Computed values

Task: estimate the optB86b-vdW result for HgBr (R-3m).
Answer: computed smallest valence-to-conduction band separation at the same k-point 2.78 eV

Q: What does DFT-HSE06 give for KNaAl2Te4 (I-4)?
A: The computed smallest valence-to-conduction band separation at the same k-point is 2.69 eV.